Computed values

HSE06 predicts that CaMg (Cmmm) (remark: doubtful: it includes the strain energy of another functional's geometry) has a mixing enthalpy (reference states: Mg and Ca, both in space group P63/mmc) of -75.58 meV/atom.